Within HSE06, a strontium atom occupying a gallium lattice site (Sr_{Ga}) in GaN (gallium mononitride) (charge +1, spin 1, about Cs symmetry, nucleus: Ga with 4 N at 1.93 to 1.95 Å, 3.33 Å from the atom with the most spin, mean of 2 alike) (remark: the isotropic part lacks core polarization) is found to have a gallium-69 hyperfine parameter along the principal axis of weakest coupling of -4.07 MHz, a ⁶⁹Ga A-tensor eigenvalue of intermediate magnitude of -4.79 MHz and a ⁶⁹Ga A-tensor eigenvalue of largest magnitude of -5.06 MHz.